With ωB97X-D3(BJ), we obtain for gaseous CoCp(NMe3)⁺ (quartet, cation of: (cyclopentadienyl)(trimethylamine)cobalt) a net atomic charge of cobalt in the Hirshfeld scheme of 0.42 e, a Hirshfeld (stockholder) charge of coordinated cyclopentadienyl of 0.14 e, a Hirshfeld charge on the trimethylamine ligand of 0.43 e, a Hirshfeld N_α − N_β for the Co atom of 2.58, a Hirshfeld α − β electron population of the cyclopentadienyl ligand of 0.35 and a Hirshfeld spin population on the trimethylamine ligand of 0.07.